Within DFT (PBE), ZrW5N6 (C2/m) is found to have a density of states within about 0.4 eV of the Fermi energy of 0.429 states/eV per atom.
the strontium ruthenium selenide SrRuSe3 (Pm-3m) was studied in SevenNet-l3i5 (machine-learned potential) (remark: without LO-TO splitting), where its maximum zone-center phonon frequency (no LO-TO splitting) equals 176 cm-1.
Within GFN1-xTB (tight binding), GeSi6C7 (R3m) is found to have a harmonic average of the effective mass of holes over crystal directions of 1.055 m₀.
MnPtNi2 (P2/m) was studied in DFT (PBE), where its ΔEf equals -0.15 eV per atom.